Computed values

At the DFT (r2SCAN) level, Y2PtCuGa4 (space group Amm2) shows a principal component of the electric field gradient at the platinum site of 13.3 ×10²¹ V/m² and an EFG asymmetry parameter η at the Pt site of 0.40.

According to DFT (r2SCAN), tetragonal ZrPt₂Cu (space group #123) has a principal component of the electric field gradient at the platinum site of -17.9 ×10²¹ V/m² and an EFG asymmetry parameter η at the Pt site of 0.00.

At the DFT (r2SCAN) level, tetragonal Ba₂PdAu₄Ge₃ (space group #115) shows a principal component of the electric field gradient at the barium site of 0.95 ×10²¹ V/m².

According to DFT (r2SCAN), ScIr2Si2 (space group I4/mmm) has a principal component of the electric field gradient at the iridium site of 2.14 ×10²¹ V/m² and an EFG asymmetry parameter η at the Ir site of 0.00.

At the DFT (r2SCAN) level, rhombohedral Ba₂SrPt₇B₂ (space group #166) shows a principal component of the electric field gradient at the boron site of -0.17 ×10²¹ V/m², a magnitude of the B quadrupole coupling constant of 0.168 MHz and a highest B NQR frequency of 0.084 MHz.

According to DFT (r2SCAN), tetragonal Ni₅Ir₄Si₄ (space group #87) has a principal component of the electric field gradient at the iridium site of -8.56 ×10²¹ V/m², an EFG asymmetry parameter η at the Ir site of 0.77, a magnitude of the Ir quadrupole coupling constant of 169 MHz and a highest Ir NQR frequency of 92.4 MHz.

At the r2SCAN+rVV10 level, tetragonal CsNaHgSe (space group #129) shows a principal component of the electric field gradient at the mercury site of 7.57 ×10²¹ V/m², an EFG asymmetry parameter η at the Hg site of 0.00, a magnitude of the Hg quadrupole coupling constant of 70.8 MHz and a highest Hg NQR frequency of 35.4 MHz.

According to DFT (r2SCAN), tetragonal Ca₂RuPt₃Si₄ (space group #115) has a principal component of the electric field gradient at the ruthenium site of 1.33 ×10²¹ V/m².

At the DFT (r2SCAN) level, irarsite (IrAsS) (space group #198) shows a principal component of the electric field gradient at the iridium site of -5.72 ×10²¹ V/m², an EFG asymmetry parameter η at the Ir site of 0.00, a magnitude of the Ir quadrupole coupling constant of 113 MHz and a highest Ir NQR frequency of 56.4 MHz.

According to DFT (r2SCAN), monoclinic HgCrSeO₆ (space group #5) has a principal component of the electric field gradient at the mercury site of -12.3 ×10²¹ V/m², an EFG asymmetry parameter η at the Hg site of 0.67, a magnitude of the Hg quadrupole coupling constant of 115 MHz and a highest Hg NQR frequency of 61.7 MHz.

At the DFT (r2SCAN) level, HfZr2AuN (space group P4/mmm) shows a principal component of the electric field gradient at the gold site of -3.70 ×10²¹ V/m², an EFG asymmetry parameter η at the Au site of 0.00, a magnitude of the Au quadrupole coupling constant of 49.0 MHz and a highest Au NQR frequency of 24.5 MHz.

At the DFT (r2SCAN) level, tetragonal SrMg₂PtGe (space group #107) shows a principal component of the electric field gradient at the platinum site of -19.4 ×10²¹ V/m² and an EFG asymmetry parameter η at the Pt site of 0.00.

According to DFT (r2SCAN), rhombohedral Ba₆RhS (space group #148) has a principal component of the electric field gradient at the barium site of -12.2 ×10²¹ V/m², an EFG asymmetry parameter η at the Ba site of 0.19, a magnitude of the Ba quadrupole coupling constant of 69.7 MHz, a highest Ba NQR frequency of 35.1 MHz, a principal component of the electric field gradient at the rhodium site of -0.68 ×10²¹ V/m² and an EFG asymmetry parameter η at the Rh site of 0.00.

At the DFT (r2SCAN) level, rhombohedral Sc₄P₂Se (space group #166) shows a principal component of the electric field gradient at the phosphorus site of 0.53 ×10²¹ V/m², an EFG asymmetry parameter η at the P site of 0.00, a principal component of the electric field gradient at the selenium site of 2.40 ×10²¹ V/m² and an EFG asymmetry parameter η at the Se site of 0.00.

According to DFT (r2SCAN), rhombohedral Mg₄CuAu₂ (space group #166) has a principal component of the electric field gradient at the gold site of 1.50 ×10²¹ V/m² and an EFG asymmetry parameter η at the Au site of 0.00.

According to DFT (r2SCAN), monoclinic SrPtSn₂ (space group #11) has a principal component of the electric field gradient at the platinum site of -6.51 ×10²¹ V/m² and an EFG asymmetry parameter η at the Pt site of 0.37.

At the DFT (r2SCAN) level, monoclinic Bi₅Os₂O₁₂ (space group #12) shows a principal component of the electric field gradient at the osmium site of 29.9 ×10²¹ V/m², an EFG asymmetry parameter η at the Os site of 0.92, a magnitude of the Os quadrupole coupling constant of 621 MHz and a highest Os NQR frequency of 352 MHz.

According to DFT (r2SCAN), hexagonal AuSc₄N₃ (space group #194) has a principal component of the electric field gradient at the gold site of -21.9 ×10²¹ V/m², an EFG asymmetry parameter η at the Au site of 0.00, a magnitude of the Au quadrupole coupling constant of 289 MHz and a highest Au NQR frequency of 145 MHz.

At the DFT (r2SCAN) level, monoclinic LaPtAu₁₁ (space group #12) shows a principal component of the electric field gradient at the platinum site of 14.7 ×10²¹ V/m² and an EFG asymmetry parameter η at the Pt site of 0.61.

At the r2SCAN+rVV10 level, triclinic KHg₂RhBr₈ (space group #2) shows a principal component of the electric field gradient at the mercury site of -21.2 ×10²¹ V/m² and an EFG asymmetry parameter η at the Hg site of 0.85.

At the r2SCAN+rVV10 level, monoclinic Nb₂IrS₆ (space group #12) shows a principal component of the electric field gradient at the iridium site of 11.3 ×10²¹ V/m², an EFG asymmetry parameter η at the Ir site of 0.11, a magnitude of the Ir quadrupole coupling constant of 222 MHz and a highest Ir NQR frequency of 111 MHz.

At the DFT (r2SCAN) level, tetragonal SrPdPtIn₂ (space group #129) shows a principal component of the electric field gradient at the platinum site of -4.20 ×10²¹ V/m² and an EFG asymmetry parameter η at the Pt site of 0.00.

According to DFT (r2SCAN), orthorhombic SrIrGe₂ (space group #63) has a principal component of the electric field gradient at the iridium site of 13.6 ×10²¹ V/m² and an EFG asymmetry parameter η at the Ir site of 0.72.

According to DFT (r2SCAN), monoclinic Ba₆AuIn₂N (space group #14) has a principal component of the electric field gradient at the gold site of 4.20 ×10²¹ V/m², an EFG asymmetry parameter η at the Au site of 0.77, a magnitude of the Au quadrupole coupling constant of 55.5 MHz and a highest Au NQR frequency of 30.4 MHz.